Computed values

orthorhombic Cd3 Hg2 Te5 (space group Imm2, no. 44); r2SCAN; average electron effective mass: 0.04 mₑ
perovskite MgGeO3 (space group Pnma); SG4; average electron effective mass: 0.38 mₑ
Na2Nb2Se3O (space group P3m1); WC; average electron effective mass: 0.61 mₑ
tetragonal O3 W1 (space group P-42₁m, no. 113), shear strain of +4.5% between the [110] and [001] directions; mBJ; average electron effective mass: 0.48 mₑ [observed: unstrained O3 W1 (P21/c): electron mass 0.9 m_e (298 K, approximate value)]
MgGeTeO6 (space group P312); PBEsol; average electron effective mass: 0.35 mₑ
monoclinic Ag2 S4 Si1 Zn1 (space group Pc, no. 7), at 3 GPa; PBEsol+D3; average electron effective mass: 0.20 mₑ
Li3CrH6 (space group C2/m); HSE06; average electron effective mass: 0.98 mₑ
tetragonal Au1 Cs2 Cu1 I6 (space group I4/mmm, no. 139); TASK; average electron effective mass: 0.54 mₑ
triclinic C₁₄H₄O₁₂ (space group P-1, no. 2); rVV10 (remark: doubtful); average electron effective mass: 2.95 mₑ
orthorhombic Br4 Na2 Sn1 (space group Cmmm, no. 65); SCAN+rVV10; average electron effective mass: 0.53 mₑ
triclinic C₈H₇BrS₂ (space group P-1, no. 2); TASK; average electron effective mass: 3.52 mₑ
Li6PO5Br (space group F-43m), +1% biaxial strain in the (001) plane; HSE06; average electron effective mass: 0.54 mₑ